Task: estimate the ωB97M-V//ωB97X-D3(BJ) result for the reactant complex of the gas-phase ligand exchange SnH2Cl2 + BH3 → SnH3Cl + BH2Cl (singlet) (remark: not checked against measurements).
Answer: relative enthalpy at 298 K (vs. separated reactants) -48.1 kJ/mol

Q: What does PBEsol on HSE06 geometries give for Mg_Hf-Ta_Hf in ordered Hf₀.₅Zr₀.₅O₂ (space group Pc, #7) (polar orthorhombic phase, Hf and Zr in alternate (001) planes, charge 0, spin 1/2, about C1 symmetry, nucleus: Ta with 7 O at 1.87 to 2.26 Å, part of the defect, 3.76 Å from the atom with the most spin) (remark: transition-metal guests' couplings missed their lab check; the PAW potential made test molecules' isotropic parts too large; the isotropic part lacks core polarization)?
A: The isotropic part a_iso of the ¹⁸¹Ta hyperfine tensor is -6.11 MHz.

Task: estimate the LAK on r2SCAN geometries result for a Ga atom (bonded to 4 O; 3.19 Å from the defect) at an O vacancy holding one H (charge -1; as H on metal; the missing O was bonded to 1 In, 1 Ga and 1 Zn; nearest metals Ga at 1.6 Å, In at 1.9 Å, Zn at 1.9 Å, Ga at 3.2 Å and In at 3.5 Å) in InGaZnO₄ quenched into the amorphous state at 3 K ps⁻¹ (remark: such values missed their lab check; a learned potential made the glass; metals trap two of the electrons, and in HSE06 such forms are almost never as stable as charge +1; includes a lasting rearrangement of the glass).
Answer: C_Q (e²qQ/h) of ⁷¹Ga 16.0 MHz

Q: What does r2SCAN+rVV10 on r2SCAN geometries give for one impact of a neutral 25 eV Kr atom on Si(100)-(2×1), with one H on each dimer atom (incident along the normal, on a line that passes 1.92 Å from Si 1.2 Å below the top and 0.14 Å from Si 2.5 Å below the top, slab at 0 K, at the moment of the greatest force on the projectile) (remark: not checked against measurements; one trajectory, not a mean)?
A: The relative potential energy (reference: substrate at rest, projectile far from the surface) is 10.90 eV.

Q: What does r2SCAN on HSE06 geometries give for Ge_Ga-Mg_Ga in monoclinic Ga₂O₃ (charge +1, spin 1/2, on the Ga site with 4 O at a mean 1.84 Å and the Ga site with 6 O at a mean 2.00 Å, about C1 symmetry, nucleus: Ga with 4 O at 1.82 to 1.90 Å, 1.9 Å from the atom with the most spin, the higher in isotropic coupling's size of 2 such) (remark: the isotropic part lacks core polarization; in a test radical the isotropic part was over 25% off the all-electron value)?
A: The Fermi contact term for ⁶⁹Ga is -59.1 MHz and the dipolar hyperfine coupling T(⁶⁹Ga) (A∥ = A_iso + 2T) is -1.08 MHz.

Task: estimate the DD-PBE0 on HSE06 geometries result for Bi on Y's site in cubic Y2O3 (space group Ia-3) (charge +1, spin 1/2, on the Y site with 6 O at a mean 2.28 Å, about S6 symmetry) (remark: this charge is never the stable one).
Answer: total net spin on bismuth atoms 0.18 electrons, total net spin on oxygen atoms 0.80 electrons and total net spin on yttrium atoms 0.02 electrons

Task: estimate the RPBE//rev-vdW-DF2 result for *MoO₂I₂ → *MoO₂I + *I on Mo(321) predosed with aluminum to 5.4 atoms nm⁻² (1.11 nm² of surface per periodic cell) (remark: it may split as it lands).
Answer: transition-state energy relative to the adsorbed reactant 0.33 eV

Q: What does r2SCAN give for an O atom (bonded to 1 Ga and 3 Zn; 3.08 Å from the defect) at interstitial H (charge -1; as a hydroxyl; nearest metals Ga at 2.5 Å, Ga at 2.5 Å, Ga at 2.5 Å, Zn at 2.6 Å and Ga at 3.2 Å) in a-GaZnO (Ga:Zn = 5:1) (remark: not checked against measurements; a learned potential made the glass; metals trap two of the electrons; without the cell's charged background, about 0.2 eV higher per unit of positive charge; with the core hole its sign may differ)?
A: The initial-state O 1s core-level binding energy shift relative to the O average in the defect-free film is -0.53 eV and the initial-state O 1s core-level binding energy shift relative to the same atom in the defect-free structure is 0.02 eV.

Q: What does r2SCAN give for the point defect Beᵢ in W₂C (tungsten carbide) (space group P-31m, #162) (remark: not checked against measurements)?
A: The Be defect formation energy (reference: elemental bulk Be) is 1.68 eV.

Task: estimate the HISS result for an O vacancy plus added H and F near the interface between amorphous HfO₂ and the amorphous SiO₂ beneath it (0.3 Å from interface 1 on the amorphous HfO₂ side) (remark: one site in one model; a metastable level in HSE06; the glass itself may hold the carrier; the same calculation in HSE06 missed its lab check).
Answer: Fermi level above the amorphous HfO₂ VBM at which charge states +2 and +1 have equal formation energy 5.42 eV and Fermi level above the amorphous HfO₂ VBM at which charge states 0 and -1 have equal formation energy 6.07 eV

Task: estimate the r2SCAN on r2SCAN+rVV10 geometries result for reacted SiH2Cl2 (split into SiH2 (on O) and 2 × Cl (with no bond to the surface)) on hydroxylated MgO(111) surface with 13.1 bridging OH groups per nm² (coverage = 1.09/nm2) (remark: other products may be lower).
Answer: adsorbate-induced VL shift vs. the surface before adsorption 3.69 eV

Task: estimate the r2SCAN result for Li on Ga's site at the threading edge (a-type) dislocation in GaN (space group P63mc) (Burgers vector 1/3⟨11-20⟩, line along [0001], glide plane (1-100), core structure: 5/7 ring, one defect per 10.4 Å of line) (remark: not checked against measurements).
Answer: charge transition level ε(0/-1) in the bulk, relative to the VBM 0.25 eV and charge transition level ε(-1/-2) in the bulk, relative to the VBM 0.73 eV

Q: What does RPBE ΔSCF on r2SCAN+rVV10 geometries give for a C atom (in C10H14CuO4; bonded to O and 2 C; one of 4 alike) of the adsorbed product of the step Cu(acac)2 → Cu(acac)* + acac* on bare Cu(111) (coverage 1.14 per nm²) (remark: its lab check passed, but had no case like this; the product may have lower forms)?
A: The EB(C 1s) (EF = 0, calibrated to one experimental line) is 285.73 eV.

Q: What does HISS give for F on As's site in zinc-blende GaAs (space group F-43m) (net spin 0 μB at charge +2 and 1 μB at charge +1) (remark: one charge is never the lowest (negative U); this method missed its lab check)?
A: The (2+/1+) defect level above the top of the valence band is 0.99 eV and the (2+/1+) defect level below the bottom of the conduction band is 0.73 eV.

Task: estimate the PBEsol on r2SCAN geometries result for the point defect La_Mo in MoN (molybdenum nitride) (space group Pnma, #62) (chemical potentials bounded by the elemental phases or spontaneous vacancy formation, competing compounds not considered) (remark: not checked against measurements; the perfect host can distort, which makes this less sure).
Answer: La impurity formation energy in the Mo-rich limit, referenced to bulk La 1.85 eV and La impurity formation energy in the N-rich limit, referenced to bulk La 0.78 eV

Task: estimate the ωB97X-D3(BJ) result for the reactant complex of the gas-phase protolysis Ru(CH3)Cp(CO)2 + HCOOH → Ru(HCOO)(CH3)(CO)2 + CpH (multiplicity = 1).
Answer: H–C separation for the bond created by the reaction 2.93 Å and Mayer bond order of the new H–C bond made by the reaction 0.00

Task: estimate the r2SCAN result for migration of the C interstitial in NiSi (nickel silicide) (space group Pnma, #62) (highest-energy TS for 3D migration, C coordination: 3 Si + 3 Ni).
Answer: lower vibrational energy ħω of C perpendicular to the migration path (host atoms fixed) 56 meV and higher vibrational energy ħω of C perpendicular to the migration path (host atoms fixed) 87 meV

Q: What does harmonic transition-state theory on r2SCAN+rVV10//rev-vdW-DF2 give for the reaction Ti(C2H5)CpCl2* → TiCpCl2* + C2H5* on Al-terminated γ-TiAl(110) (remark: the same calculation in rev-vdW-DF2 missed its lab check on barriers; the energy of spin polarization is rev-vdW-DF2's; the program warned about an electronic state; the slab's lower magnetic state isn't used)?
A: The log10(kf/s⁻¹) at 200 °C is 5.4, the log10(kf/s⁻¹) at 300 °C is 6.9, the log10(kf/s⁻¹) at 400 °C is 8.0 and the lg(k_rev/s⁻¹) at 300 °C, site-normalised, unit coverages is 1.6.

Q: What does HSE06 ΔSCF on r2SCAN geometries give for N_O-Sr_Hf in monoclinic HfO₂ (space group P2₁/c, #14) (charge -1, on the O site with 3 Hf at 2.04 to 2.14 Å, atom: Sr with 6 O at 2.27 to 2.64 Å and 1 N at 2.68 Å, part of the defect) (remark: such values missed their lab check, which had only other elements)?
A: The Sr 3d core-level binding energy shift relative to substitutional Sr on the Hf site in charge state -2 is 1.35 eV.

Q: What does PBEsol on HSE06 geometries give for Mg_Al-V_Al in θ-Al₂O₃ (space group C2/m, #12) (charge -1, spin 3/2, on the Al site with 4 O at a mean 1.77 Å and the Al site with 6 O at a mean 1.93 Å, about Cs symmetry, nucleus: O with 3 Al at 1.93 to 1.97 Å, 8.94 Å from the atom with the most spin) (remark: the ground state is unsure)?
A: The ¹⁷O Fermi contact term is -10.1 MHz, the A_dip(¹⁷O) (A∥ = A_iso + 2A_dip) is -29.5 MHz, the nuclear quadrupole coupling constant of ¹⁷O is -8.84 MHz and the net unpaired spin inside the atomic Voronoi polyhedron is 0.585 electrons.

Task: estimate the r2SCAN result for a Ga atom (bonded to 4 O; 3.69 Å from the defect) at an O vacancy holding one H (charge +1; as H on metal; the missing O was bonded to 2 Ga and 1 Zn; nearest metals Ga at 1.7 Å, Ga at 1.7 Å, Zn at 2.6 Å, Ga at 3.5 Å and Zn at 3.5 Å) in amorphous In-Ga-Zn oxide (In:Ga:Zn = 2:3:1) (remark: not checked against measurements; a learned potential made the glass; includes a lasting rearrangement of the glass; without the cell's charged background, about 0.2 eV higher per unit of positive charge; with the core hole its sign may differ).
Answer: initial-state Ga 1s core-level binding energy shift relative to the Ga average in the defect-free film 0.15 eV and initial-state Ga 1s core-level binding energy shift relative to the same atom in the defect-free structure 0.05 eV

Task: estimate the rev-vdW-DF2//r2SCAN+rVV10 result for the ligand transfer F* + Al(CH3)2(OCH3) → OCH3* + AlF(CH3)2, which hands OCH3 to a top Si atom (originally bonded to 3 O and 1 F) on low-cristobalite SiO₂(101) with 4.9 F per nm² (simulation cell with a 1.63 nm² cross-section parallel to the surface) (remark: not checked against measurements).
Answer: ΔE_ads before reaction (negative if bound) -1.02 eV and ΔEr from isolated reactants to desorbed products -0.35 eV

Task: estimate the r2SCAN+rVV10 result for the reaction AlMe2(OiPr) → AlMe(OiPr)* + Me* (dissociative adsorption) on clean Co(0001) (cell cross-section 0.84 nm² parallel to the surface) (remark: this method missed its lab check on barriers; a higher saddle may lie on the way; the saddle covers only a later part of the step; the saddle covers only part of the step).
Answer: barrier for the reverse reaction 0.22 eV

Task: estimate the RPBE//rev-vdW-DF2 result for an adlayer of Al(CH3) on Al/Ru-terminated RuAl(110) (1.01 nm² cell) (remark: not checked against measurements).
Answer: average formation energy per adsorbate at a coverage of 1.0 nm⁻², relative to bulk Al and gas-phase CH₄ and H₂ -0.60 eV, average formation energy per adsorbate at a coverage of 6.9 nm⁻², relative to bulk Al and gas-phase CH₄ and H₂ -0.76 eV, average formation energy per adsorbate at a coverage of 7.9 nm⁻², relative to bulk Al and gas-phase CH₄ and H₂ -0.74 eV, average formation energy per adsorbate at a coverage of 8.9 nm⁻², relative to bulk Al and gas-phase CH₄ and H₂ -0.45 eV and average formation energy per adsorbate at a coverage of 9.9 nm⁻², relative to bulk Al and gas-phase CH₄ and H₂ -0.23 eV

Q: What does CCSD(T)//ωB97X-D3(BJ) give for the gas-phase dissociative electron attachment e⁻ + LaPhCl2 → LaPhCl + Cl⁻ (remark: not checked against measurements)?
A: The minimum energy thermochemically required for the reaction at 0 K is 1.75 eV.

Q: What does DD-RSH-CAM give for the point defect B_Al in AlN (aluminum nitride)?
A: The spectral width of the emission at T = 300 K (e⁻ capture, initial q = +1) is 0.77 eV.

Q: What does r2SCAN+rVV10 give for the band of the symmetric N-H stretch of weakly hydrogen-bonded NH2 bonded to Si (one mode per cell) at the reacting site before the step N-H* + SiHCl3 → N-SiHCl2* + HCl on NH₂/NH-terminated β-Si₃N₄(0001) (6.0 NH₂ nm⁻², 6.0 NH nm⁻²) (cell covering 1.5 square nanometres)?
A: The d_avg of the bonds involved in the stretching mode is 1.011 Å, the Cartesian force constant of the bonded pair projected onto the bond axis is 41.9 eV/Å² and the dHB(H···N) is 2.24 Å.

Task: estimate the B2GP-PLYP-D3(BJ)//ωB97X-D3(BJ) result for gaseous Fe(C6H6)(C4H6)⁻ (doublet, anion of: (benzene)(butadiene)iron) (remark: spin-contaminated; the ion is at best metastable).
Answer: Eel(quartet) − Eel(doublet) 1.01 eV

Task: estimate the RPBE//rev-vdW-DF2 result for SiCl₂I* → SiClI* + Cl* on the Si-terminated Mo₅Si₃(110) surface (remark: further bonds break past the saddle).
Answer: transition-state energy relative to the adsorbed reactant 0.06 eV

Task: estimate the r2SCAN on r2SCAN+rVV10 geometries result for intact adsorbed AlHMe2 on Ru(0001) slab with H adatoms in threefold fcc sites at full monolayer coverage (coverage = 0.99/nm2) (remark: a bond of the surface opens).
Answer: adsorbate-modified work function 4.97 eV

Task: estimate the PBE0-D3(BJ)/SMD//B3LYP-D4 with no outer waters result for the formation of [Ce(C₂H₃O₂)₃(H₂O)₄] and 2 H₂O from [Ce(C₂H₃O₂)₂(H₂O)₆]⁺ and C₂H₃O₂⁻ in aqueous solution (ligand, in any protonation state: acetate) (remark: the same calculation in ωB97M-V/SMD missed its lab check; the method's mean absolute error on like measurements is 10.0 log units).
Answer: log stability constant (log₁₀ K) at 25 °C 5.0

Task: estimate the r2SCAN with half a core hole result for an O atom (of a hydroxyl; neighbours Zn at 2.01 Å (which has 4 O), Ga at 2.04 Å (5 O), Zn at 2.23 Å (5 O); H at 0.987 Å; 0.99 Å from the defect) at interstitial H (charge +1; as a hydroxyl; nearest metals In at 2.5 Å, Zn at 2.5 Å, Zn at 2.5 Å, Ga at 2.7 Å and Ga at 3.0 Å) in amorphous In-Ga-Zn oxide (In:Ga:Zn = 3:1:2) (1 eV broadening, energy scale calibrated to ZnO's measured peak) (remark: such values missed their lab check; a learned potential made the glass).
Answer: O K-edge absorption onset at a cross section of 0.25 Mb 533.87 eV, normalized first moment of the O K-edge XAS spectrum over 528–548 eV 540.15 eV, position of the 1st of 3 absorption peaks at the O K edge 536.5 eV, position of the 2nd of 3 oxygen K-edge absorption peaks 538.3 eV and oxygen K-edge NEXAFS peak position (3rd peak out of 3) 542.0 eV